Crystal, Space group, lab value, Functional, Shear elastic modulus [GPa], Young modulus [GPa], Poisson's ratio σ, Density ρ [g/cc], Bulk modulus of elasticity [GPa], Universal anisotropic index
Ta4VMo5, P4/mmm, -, r2SCAN meta-GGA, 71.5, 195, 0.36, 12.9, 239, 0.87
Cu2GaAl3, P-4m2, -, r2SCAN meta-GGA, 57.8, 147, 0.27, 4.91, 105, 0.16
Zn2SiS4, I-42m, -, r2SCAN meta-GGA, 28.9, 73.0, 0.26, 3.29, 50.4, 1.2
Sr4GaRuO8, Cmmm, -, r2SCAN meta-GGA, 71.5, 181, 0.27, 5.66, 129, 0.03
Eu2SnO4, Pbam, -, r2SCAN meta-GGA, 53.3, 139, 0.31, 7.94, 120, 0.32
YSc2NiCu2Al3, Amm2, -, r2SCAN meta-GGA, 46.9, 122, 0.30, 4.79, 100, 1.0
W3Mo, P2/m, -, r2SCAN meta-GGA, 152, 392, 0.29, 17, 309, 0.05
TiVB4, P6/mmm, -, r2SCAN meta-GGA, 262, 598, 0.14, 4.84, 274, 0.12
Ba2Y2O5, C2/m, -, r2SCAN meta-GGA, 44.1, 116, 0.32, 5.66, 106, 0.88
Hf3Zr3NiSb2, P-62m, -, r2SCAN meta-GGA, 77.3, 193, 0.25, 9.80, 127, 0.14
K2Fe(SO4)F3, Pbcn, -, r²SCAN+U, 16.5, 42.5, 0.28, 2.89, 32.8, 0.50
Ba(BF4)2, C2/m, -, r2SCAN meta-GGA, 15.2, 40.6, 0.34, 3.72, 39.6, 6.0
Sc3AsS2, P-3m1, -, r2SCAN meta-GGA, 60.9, 152, 0.25, 4.07, 99.3, 0.80
Zr6RhSn2, P-62m, -, r2SCAN meta-GGA, 54.8, 142, 0.30, 7.47, 117, 0.42
YZn4Ga2, Cmmm, -, r2SCAN meta-GGA, 46.0, 117, 0.27, 6.88, 86.1, 0.08
LaCu4Ge2, Cmmm, -, r2SCAN meta-GGA, 53.3, 137, 0.29, 7.83, 107, 0.41
Ba4GeBr3, P2/c, -, r²SCAN+rVV10, 13.5, 34.6, 0.28, 4.77, 26.3, 3.1
Ti2IrPtCu2In2, P-4m2, -, r2SCAN meta-GGA, 32.9, 92.6, 0.41, 11.1, 170, 7.7
SrGeV2O8, C2/c, -, r2SCAN meta-GGA, 39.3, 100, 0.27, 3.93, 66.2, 0.97
cubic Laves phase SmRh2, -, -, r2SCAN meta-GGA, 59.9, 160, 0.33, 11, 161, 0.35
Ba2RhPt3Ga4, P-4m2, -, r2SCAN meta-GGA, 31.9, 85.8, 0.34, 9.97, 90.3, 0.33
Pt8Ag, P-31m, -, r2SCAN meta-GGA, 65.4, 180, 0.38, 19.9, 250, 0.49
Pd2Ag2Al, I4/mmm, -, r2SCAN meta-GGA, 47.3, 127, 0.34, 9.76, 135, 0.76
Y3RuGa, Fmmm, -, r2SCAN meta-GGA, 22.6, 60.8, 0.35, 6.10, 65.9, 3.4
Sr3Al2Si4, C2/m, -, r2SCAN meta-GGA, 41.4, 100, 0.21, 3.29, 54.8, 0.21
BaPdPtAl5, Imm2, -, r2SCAN meta-GGA, 50.5, 124, 0.22, 5.98, 72.4, 0.25
Er6NiI10, P-1, -, r²SCAN+rVV10, 16.4, 40.0, 0.22, 6.48, 23.1, 0.31
AlAs, P42/mnm, "AlAs (F-43m): shear modulus 44 GPa, Young's modulus 116 GPa, Poisson's ratio 0.27, bulk modulus 75.3 GPa; AlAs (phase not stated): density 3760 kg/m³ (4 K)", r2SCAN meta-GGA, 29.7, 77.8, 0.31, 3.53, 67.8, 0.56
Bi4As3, R-3m, -, r²SCAN+rVV10, 15.1, 41.1, 0.36, 9.10, 44.7, 8.5
Y4In2O, I4/mmm, -, r2SCAN meta-GGA, 44.3, 110, 0.24, 5.66, 71.0, 0.30
Ga5P3Se3, Pmm2, -, r2SCAN meta-GGA, 36.9, 91.7, 0.24, 4.58, 59.5, 0.87
Ba2Ge5Si3O18, P-6, -, r2SCAN meta-GGA, 60.9, 157, 0.29, 4.43, 124, 0.06